Simulation summary

At the LDA level, a neutral H interstitial in CaLaN4 in C2 (24-atom cell, from the pure elements) (remark: doubtful: it includes the strain energy of another functional's geometry) shows a formation energy E<sub>f</sub> of 0.33 eV.
At the r²SCAN level, a Ru-for-In substitution (RuIn) in wurtzite InN (1 in 24) shows a unit-cell parameter a of 3.541 Å, a c lattice constant of 5.720 Å, a ⟨d⟩ from the doped site to its 4 NNs of 1.967 Å and a relative change in volume per atom of -0.392 %.
At the r²SCAN level, a Pd-for-Ta substitution (PdTa) in L12 Rh<sub>3</sub>Ta (1 in 8) shows a substitution energy of 3.40 eV.
At the HSE06 level, a (010)-oriented surface of InCuBa<sub>3</sub> in C2/m, No. 12 (8.6 Å film) (remark: doubtful: it includes the strain energy of another functional's geometry) shows a surface energy of 0.30 J/m^2.
At the PET-OMAD-S (machine-learned potential) level, a neutral W vacancy (6-fold site) in W3B2 in P4/mbm (30-atom cell, W-rich) shows a formation energy E<sub>f</sub> of 2.01 eV.
According to r²SCAN, a (100)-oriented surface of AlLa<sub>2</sub>Si in P2<sub>1</sub>/m, No. 11 (5.8 Å film) has a work function of 3.30 eV.
According to DD-RSH-CAM, an In-for-Mn substitution (InMn) in MnK<sub>2</sub>Cl<sub>4</sub>Br<sub>2</sub> in I4/mmm, No. 139 (1 in 4) (remark: doubtful) has a computed largest gap near E<sub>F</sub> of 2.919 eV.
According to r2SCAN+SOC, a neutral Ir-on-Cu antisite in Ir3Cu in P4/mmm (32-atom cell) has a density of states within about 0.4 eV of the Fermi energy of 0.838 states/eV per atom.
According to r²SCAN, a Co-for-Ni substitution (CoNi) in Al<sub>3</sub>NiY<sub>3</sub> in P-1, No. 2 (1 in 4) has a density of states within about 0.4 eV of the Fermi energy of 0.774 states/eV per atom.
At the PBEsol level, a neutral Se vacancy (VSe) (site 3 of 3) in PtLa<sub>6</sub>Se<sub>5</sub> in C2/m, No. 12 (36-atom cell) shows a density of states within about 0.4 eV of the Fermi energy of 0.677 states/eV per atom.
According to PBEsol, Mo<sub>4</sub>Bi<sub>3</sub>YN<sub>12</sub> in C2, No. 5 has an electron band mass of 1.16 mₑ.
According to PBEsol, MgLu2B6 in P6/mmm has a computed band gap of 0.00 eV.
At the PBEsol level, Fe<sub>2</sub>Cs<sub>2</sub>TeI<sub>7</sub> in P1, No. 1 (far pair) (remark: not the ground state) shows a unit-cell parameter a of 7.281 Å, a b lattice parameter of 8.234 Å, a c lattice constant of 17.58 Å and a shortest Te–Te distance of 5.510 Å.
According to SG4, a (010)-oriented surface of IrTi<sub>4</sub>Zr in C2/m, No. 12 (9.0 Å film) (remark: doubtful: it includes the strain energy of another functional's geometry) has a surface energy of 2.00 J/m^2.
According to r²SCAN, Tl substituting for Cd (site 3 of 4) in Cd7ZnS8 in Imm2 (1 in 14) has a unit-cell parameter a of 7.757 Å, a b lattice parameter of 10.81 Å, a c lattice constant of 7.765 Å, a ⟨d⟩ from the doped site to its 6 NNs of 2.819 Å and a relative change in volume per atom of 1.304 %.
At the r²SCAN level, a (110)-oriented surface of AlZn<sub>4</sub>Ti<sub>5</sub> in P4/mmm, No. 123 (7.9 Å film) shows a surface energy of 1.76 J/m^2.
At the r²SCAN level, a (100)-oriented surface of AuRbS<sub>2</sub> in Cmcm, No. 63 (5.7 Å film) shows a computed smallest direct gap of 1.756 eV.
According to PET-OMat-S (machine-learned potential), InAl<sub>2</sub>Sn<sub>3</sub>Ba<sub>6</sub> in Cm, No. 8 has an aggregate shear-wave velocity V<sub>S</sub> of 1.242 km/s and a Debye temperature from elastic constants of 116.6 K.
According to r²SCAN, a thin film exposing the (0001) face of AlCuMg<sub>2</sub> (about 13 Å thick (on the ordered crystal's own axes), with Zn for the outermost Mg) has a density of states within about 0.2 eV of the Fermi energy of 0.283 states/eV per atom.
According to r²SCAN, a (10-11)-oriented surface of Mo<sub>6</sub>V in R-3m, No. 166 (11.2 Å film) has a density of states within about 0.2 eV of the Fermi energy of 0.617 states/eV per atom.
At the r²SCAN level, a (110)-oriented surface of inverse Heusler CoFe<sub>2</sub>Si in F-43m, No. 216 (5.9 Å film) shows a surface energy of 2.30 J/m^2.
At the r²SCAN level, W2RuIr4Cu in P3m1 shows a unit-cell parameter a of 2.747 Å, a c lattice constant of 17.46 Å, a D<sub>calc</sub> of 18.93 g/cc, an average nearest-neighbour interatomic distance of 2.677 Å and a shortest nearest-neighbor distance of 2.644 Å.
At the PBEsol level, Na substituting for Ca in CaSnO3 in R-3 (1 in 8) shows a total spin moment per cell of 1 μ_B and a max. atomic spin moment m<sub>s</sub> of 0.068 μ_B.
At the MS-B86bl level, a Lu-for-Sr substitution (LuSr) in WSrO<sub>4</sub> in C2/c, No. 15 (1 in 4) shows a total spin moment per cell of 1 μ_B and a max. atomic spin moment m<sub>s</sub> of 0.539 μ_B.